Q: What does RPBE//rev-vdW-DF2 give for an adlayer of CH3C on Al-terminated Ni2Al3(10-11) (1.21 nm² cell) (remark: not checked against measurements; the surface itself rearranges; a forced packing, past saturation)?
A: The ΔEf per adsorbate at 9.9 nm^-2 vs. CH₄(g) and H₂(g), mean is 3.20 eV.

Task: estimate the rev-vdW-DF2 result for the rhodium (100) surface with adsorbed NH (1.16 nm² cell).
Answer: ΔEf per adsorbate at 0.9 nm^-2 vs. NH₃(g) and H₂(g), mean -0.46 eV, ΔEf per adsorbate at 3.4 nm^-2 vs. NH₃(g) and H₂(g), mean -0.44 eV, ΔEf per adsorbate at 5.2 nm^-2 vs. NH₃(g) and H₂(g), mean -0.33 eV and ΔEf per adsorbate at 6.9 nm^-2 vs. NH₃(g) and H₂(g), mean -0.27 eV